| compound | system | method | remark | result |
|---|---|---|---|---|
| an isolated pair of neutral Sc and Bi atoms | lowest electronic state found, relative to the separate atoms | scalar-relativistic Hartree-Fock | not checked against measurements; lacks spin-orbit coupling, which matters here | E_int at R = 1.1 Å 142.2 eV; E_int at R = 1.2 Å 98.89 eV; E_int at R = 1.3 Å 69.17 eV; E_int at R = 1.4 Å 48.22 eV; E_int at R = 1.5 Å 33.90 eV; E_int at R = 1.6 Å 24.09 eV |
| pair of neutral Cu and Hg atoms in vacuum | state: lowest found, energy reference: free atoms | scalar-relativistic r²SCAN | not checked against measurements | E_int at R = 0.8 Å 481.5 eV; E_int at R = 0.9 Å 295.7 eV; E_int at R = 1 Å 186.5 eV; E_int at R = 1.1 Å 119.3 eV; E_int at R = 1.2 Å 76.62 eV; E_int at R = 1.3 Å 49.01 eV |